Calculated properties

Calculations on the etch step (*O)SiF3 + HCl(g) + NH3(g) → *OH + NH3(g) + SiClF3(g) (HCl breaking the last Si-O back bond, with NH3 as the proton's relay; once the site has reacted with 2 HF) on single-silanol-terminated (101) surface of α-cristobalite SiO2 with a hydroxyl density of 4.9 nm⁻² (cell area 1.63 nm²) with r2SCAN+rVV10 (remark: not checked against measurements) yield a relative energy of the separated products (separated reactants = 0) of 0.55 eV, a reaction energy E_rxn (separated reactants to separated products, best of the sites sampled) of 0.36 eV and a reaction energy from separated reactants to adsorbed products of -0.66 eV.